Calculated properties

polar orthorhombic hafnium oxide [Pca2₁, orthorhombic], oxygen divacancy, global-minimum configuration found for each charge state / HSE06 hybrid DFT (remark: the pair may not be bound; a doubtful electronic state; its two charges lie on unlike sites or axes; a charge isn't stable at this strain; not checked against measurements) / ε(+4/+2) − E_VBM at -2% biaxial (001) strain: 3.709 eV
gallium nitride, gold replacing gallium, global-minimum configuration found for each charge state / HSE06 hybrid DFT (remark: a doubtful electronic state; it may have changed its form; not checked against measurements) / ε(0/-1) − E_VBM at -2% biaxial (001) strain: 1.602 eV
tetragonal rutile tin dioxide, missing oxygen atom, global-minimum configuration found for each charge state / HSE06 hybrid DFT (remark: the supercell may bias an open shell's anisotropy; a charge isn't stable at this strain; not checked against measurements) / ε(+2/+1) − E_VBM at -2% biaxial (001) strain: 2.487 eV
anatase (titanium dioxide), iron replacing titanium, global-minimum configuration found for each charge state / HSE06 hybrid DFT (remark: the supercell may bias an open shell's anisotropy; not checked against measurements) / ε(-1/-2) − E_VBM at -2% biaxial (001) strain: 3.926 eV / (-1/-2) charge transition level above the VBM at -1% strain under uniaxial stress along [100]: 3.737 eV
wurtzite ZnO [P63mc], Cu on Zn's site next to interstitial H, in its lowest form at each charge / HSE06 hybrid DFT (remark: it may have changed its form; not checked against measurements) / ε(+1/0) − E_VBM at -2% biaxial (001) strain: 1.543 eV
beta-silicon nitride, yttrium replacing silicon, global-minimum configuration found for each charge state / HSE06 hybrid DFT (remark: the supercell may bias an open shell's anisotropy; a charge isn't stable at this strain; not checked against measurements) / ε(+1/0) − E_VBM at -2% biaxial (001) strain: 0.587 eV
α-Al2O3 [R-3c], Ge on Al's site next to a vacancy of O, in its lowest form at each charge / HSE06 hybrid DFT (remark: the supercell may bias an open shell's anisotropy; it may have changed its form; not checked against measurements) / ε(0/-1) − E_VBM at -2% biaxial (001) strain: 6.028 eV
beta-gallium oxide [C2/m, monoclinic], defect pair of carbon replacing oxygen and magnesium replacing gallium, global-minimum configuration found for each charge state / HSE06 hybrid DFT (remark: the pair may not be bound; the supercell may bias an open shell's anisotropy; its two charges lie on unlike sites or axes; a charge isn't stable at this strain; not checked against measurements) / ε(0/-1) − E_VBM at -2% biaxial (001) strain: 3.847 eV
CuAu-I ordered InGaAs2 [P-4m2], vacancy of In, an ordered alloy, in its lowest form at each charge / HSE06 hybrid DFT (remark: it may have changed its form; not checked against measurements) / ε(0/-1) − E_VBM at -2% biaxial (001) strain: 0.174 eV / ε(0/-1) − E_VBM at +2% biaxial (001) strain: 0.218 eV
quartz (silica) [P3₂21, trigonal], defect pair of arsenic replacing silicon and boron replacing silicon, global-minimum configuration found for each charge state / HSE06 hybrid DFT (remark: the supercell may bias an open shell's anisotropy; it may have changed its form; not checked against measurements) / ε(+1/0) − E_VBM at -2% biaxial (001) strain: 0.733 eV
4H-silicon carbide, oxygen replacing carbon, global-minimum configuration found for each charge state / HSE06 hybrid DFT (remark: its two charges lie on unlike sites or axes; a charge isn't stable at this strain; not checked against measurements) / ε(+1/0) − E_VBM at -2% biaxial (001) strain: 2.126 eV